| compound | symmetry | method | calculated band gap [eV] |
|---|---|---|---|
| monoclinic Ti$_3$Se$_4$STe | Cm | HSE06+D3(BJ) | 0.00 |
| tetragonal Ba$_2$VS$_4$ | I4/mmm | r²SCAN | 0.00 |
| tetragonal Ga$_2$Se$_5$ | I4/m | rev-vdW-DF2 | 1.59 |
| monoclinic Pb$_2$CN$_2$Cl$_2$ | C2/m | GGA-PBEsol | 2.32 |